Calculated properties

## orthorhombic CaPbZr2O6 (Pmm2)
r2SCAN+rVV10 results
volume: 14.2 Å³/atom

## Au2Ge (P63/mmc)
PET-OMat-S (machine-learned potential) results
volume: 18.5 Å³/atom

## monoclinic ordered Hf0.5Zr0.5O2 (Pc), (001) biaxial strain, ε = -1.6%
DFT (PBEsol) results
volume: 10.9 Å³/atom

## rhombohedral VTiCN (R3m)
PET-OMat-S (machine-learned potential) results
volume: 9.4 Å³/atom